DFT results

HSE06 gives the (001) surface of Br2 O1 Rb4 (I4/mmm) (8.5 Å thick film) a conduction band minimum below the vacuum level of 1.23 eV.
HSEsol gives the (001) surface of Zr-In-Sn compound ZrInSn (Cmcm) (8.3 Å thick film) a calculated Eg of 0.00 eV.
HSE06 predicts that the Yb-Zn compound YbZn11 (I4_1/amd) has a N(E) within ~0.4 eV of EF of 0.163 states/eV per atom.
PBEsol gives a zinc-for-tin substitution in Ca-Pt-Sn compound CaPtSn (P31m) (1 out of 9) a N(E) within ~0.4 eV of EF of 0.473 states/eV per atom.
r2SCAN predicts that the (100) surface of Ba2Pt2In (C2/c) (10.1 Å film) has a surface energy σ of 0.60 J m⁻².
MACE-MPA-0+D3(BJ) (machine-learned potential) predicts that a tellurium-for-sulfur substitution (site 2 of 3) in ordered Ga0.75Al0.25Se0.625S0.375 (P3m1) (1 out of 9) has a ΔE_sub of 0.67 eV.
r2SCAN predicts that a zirconium-for-titanium substitution (next to 12 Co and 4 Ti) in Ti-Nb-Co compound Ti3NbCo8 (Cm) (1 out of 9) has a N(E) within ~0.4 eV of EF of 1.325 states/eV per atom.
HISS+SOC gives the (10-11) surface of RaAs2O6 (P-31m) (10.4 Å film) a calculated Eg of 5.77 eV.
PBEsol predicts that the (11-20) surface of Ru2RhCo3 (P3m1) (3.9 Å film) has a N(E) within ~0.2 eV of EF of 1.291 states/eV per atom, a spin polarization near the Fermi level of -20.06 % and a largest local spin magnetic moment μ_spin of 1.938 μB.
BLYP gives the (110) surface of gold tin antimonide Au3Sn2Sb2 (C2/m) (12.1 Å thick film) a work function Φ of 4.15 eV.
r2SCAN predicts that a (100) thin film of Co-Cu-Al compound CoCu2Al4 (~12 Å thick, indexed on the ordered crystal's axes, outermost Al replaced by Sn) has a N(E) within ~0.2 eV of EF of 0.487 states/eV per atom.
HSE06 gives the (110) surface of Hf-Pd-Cu compound Hf2PdCu (P4/mmm) (6.9 Å thick film) (remark: doubtful: it includes the strain energy of another functional's geometry) a surface energy σ of 1.78 J m⁻².
HSE06 gives La3 Li4 O8 Sb1 (I4mm) (remark: doubtful: the cell and its end members may not have kept one structure) an enthalpy of mixing ΔH_mix from the P4/nmm end members LiLaO2 and LiSbO2 of 18.38 meV atom⁻¹.
MACE-MPA-0+D3(BJ) (machine-learned potential) gives Np substituting for U in UH2O4 (Cmce) (1 in 8) a ΔE_sub of 1.36 eV.
HSE06 predicts that the (001) surface of Sr2Au (Pnnm) (6.7 Å film) (remark: doubtful: it includes the strain energy of another functional's geometry) has a surface energy σ of 0.49 J m⁻².
PBEsol gives the (100) surface of ordered ZnSn0.5Ge0.5As2 (I-4) (14.4 Å thick film) a VBM depth below vacuum of 5.01 eV.
HSE06 predicts that the (10-10) surface of Hf-Ni-Zn-In compound Hf2Ni4ZnIn (P-3m1) (3.6 Å thick film) has a calculated Eg of 0.00 eV.
PBEsol predicts that a (110) thin film of cesium thallium manganese chloride Cs2TlMnCl6 (~8 Å thick, indexed on the ordered crystal's axes, outermost Cl replaced by Br) has a N(E) within ~0.2 eV of EF of 0.334 states/eV per atom, a spin polarization near the Fermi level of 100 % and a largest local spin magnetic moment μ_spin of 3.636 μB.
r²SCAN+D3(BJ) predicts that a selenium-for-sulfur substitution (site 1 of 2) in Ga3 In3 S2 Te4 (Cm) (1 out of 6) has a ΔE_sub of 0.11 eV.
PET-OMat-S (machine-learned potential) gives ordered Ta2Mo0.5W0.5Co5 (Fmmm) a formation energy per atom of -0.13 eV atom⁻¹.
HISS predicts that a cadmium-for-tin substitution in Cu-Sn compound Cu5Sn (F-43m) (1 out of 4) has a N(E) within ~0.4 eV of EF of 0.287 states/eV per atom.
HISS predicts that a 2D sheet of Se6 Te1 Ti2 has a calculated width of the largest electronic gap close to EF of 1.252 eV and a calculated ε(lowest unoccupied) − ε(highest occupied) of 1.252 eV.
r2SCAN predicts that the (11-20) surface of cesium manganese bismuth chloride CsMnBiCl6 (P312) (3.4 Å thick film) has a conduction band minimum below the vacuum level of 3.84 eV.
PBEsol gives a neutral Zr vacancy (site 3 of 5) in Zr12InAl3 (P4/mmm) (32-atom cell) a N(E) within ~0.4 eV of EF of 0.904 states/eV per atom.
HSE06+D3(BJ) predicts that Pb substituting for In in InGa5S6 (P3m1) (1 in 4) has a calculated ε(lowest unoccupied) − ε(highest occupied) of 0.000 eV.
HISS gives the (110) surface of NbRh5In4 (P4/mmm) (8.6 Å film) (remark: doubtful: it includes the strain energy of another functional's geometry) a surface energy σ of 1.60 J m⁻².
PBEsol gives a 2D sheet of gallium aluminum sulfide GaAlS3 a VBM depth below vacuum of 6.75 eV.
PBEsol predicts that a selenium-for-fluorine substitution (site 5 of 6) in As2 Au1 F12 (P-1) (1 out of 24) has a N(E) within ~0.4 eV of EF of 0.152 states/eV per atom.
r²SCAN+SOC predicts that ordered Zr0.75Ti0.25Rh (P4/mmm) has a N(E) within ~0.2 eV of EF of 1.026 states/eV per atom.
HSE06+D3(BJ) predicts that Au substituting for Pd in PdNb2S4Se2 (C2/m) (1 in 5) has a ΔE_sub of 1.44 eV.
PBEsol predicts that a (0001) thin film of V-Sn compound VSn2 (~7 Å thick) has a N(E) within ~0.2 eV of EF of 1.164 states/eV per atom, a spin polarization near the Fermi level of 38.28 % and a largest local spin magnetic moment μ_spin of 2.159 μB.
r2SCAN predicts that Ge3 O8 V1 (Immm) has a largest local spin magnetic moment μ_spin of 1.006 μB, a median energy of optical excitations of 7.457 eV and an enthalpy of mixing ΔH_mix from the P42/mnm end members GeO2 and VO2 of 1.381 meV atom⁻¹.